Calculated properties

r2SCAN+rVV10 run on bare GaAs(110), O atom (bonded to 2 O) of intact adsorbed O3, coverage 0.74 per nm² (remark: at best metastable, as a reacted form is lower; a bond of the surface opens) finished: shortest O-O bond distance = 1.41 Å, largest bonded O–O distance = 1.50 Å, vertical distance above the highest heavy atom of the adsorbate-free surface = 0.2 Å